{"compound": "amorphous-phase InGaZnO₄", "system": "Ga atom (bonded to 4 O; 3.73 Å from the defect) at an O vacancy holding one H (charge +1; as H on metal; the missing O was bonded to 3 In and 1 Zn; nearest metals Zn at 1.8 Å, In at 2.2 Å, In at 2.3 Å, In at 2.5 Å and Zn at 3.0 Å)", "method": "LAK on r2SCAN geometries", "remark": "such values missed their lab check; a learned potential made the glass", "NQCC C_Q for Ga-71 [MHz]": 11.7}